DFT results

Crystal & Symmetry & System & Method & Remark & Defect formation energy [eV] \\
\hline
monoclinic Co$_{4}$Hf$_{2}$ScSi$_{4}$ & C2/m, monoclinic & neutral Sc-on-Hf antisite defect, 33 atoms per supercell, pure elements as reference & r²SCAN & - & 0.27 \\
monoclinic AgAuS$_{2}$ & P2$_{1}$/c, monoclinic & neutral Au vacancy defect, 32 atoms per supercell, pure elements as reference & MACE-MPA-0+D3(BJ) (machine-learned potential) & - & 1.93 \\
In2AlP3 & C2221 & neutral P-on-Al antisite, 24-atom cell, from the pure elements & PBEsol & - & 2.89 \\
monoclinic CCrN$_{4}$Ti$_{4}$ & C2/m, monoclinic & neutral Ti vacancy defect (next to 1 C and 5 N), 30 atoms per supercell, pure elements as reference & MACE-MPA-0 (machine-learned potential) & not the ground state & 4.28 \\
CoNi3Si8 & Cmmm & neutral Ni vacancy (site 2 of 2), 24-atom cell, from the pure elements & r²SCAN & - & 2.79 \\
ordered W$_{0.5}$Mo$_{0.5}$S$_{2}$ & - & neutral S-on-Mo antisite defect in a sheet, 24 atoms per supercell, pure elements as reference & r²SCAN & - & 6.49 \\
trigonal HfPtTe$_{6}$Zr & P3m1, trigonal & neutral Te vacancy defect (site 2 of 6), 36 atoms per supercell, pure elements as reference & rVV10 & - & 3.18 \\
trigonal NbS$_{5}$Se$_{3}$W$_{3}$ & P3m1, trigonal & neutral Nb-on-W antisite defect (site 3 of 3), 36 atoms per supercell, pure elements as reference & GAM & doubtful: it includes the strain energy of another functional's geometry & -0.77 \\
hexagonal Pd$_{6}$Sn$_{2}$Te & P$\bar{6}$2m, hexagonal & neutral Pd-on-Sn antisite defect, 27 atoms per supercell, pure elements as reference & vdW-DF-cx & doubtful: it includes the strain energy of another functional's geometry & 1.46 \\
triclinic HfPd$_{3}$Te$_{10}$V & P1, triclinic & neutral Te vacancy defect (site 7 of 10), 30 atoms per supercell, pure elements as reference & HSE06 & doubtful: it includes the strain energy of another functional's geometry & 0.93 \\
monoclinic AsGa$_{7}$InP$_{7}$ & Cm, monoclinic & neutral P-on-Ga antisite defect (site 3 of 4), 32 atoms per supercell, pure elements as reference & r2SCAN+D4 & - & 3.04 \\
Ag6Cu & R-3 & neutral Ne interstitial, 28-atom cell, Cu-rich & PET-OMat-S (machine-learned potential) & - & 2.83 \\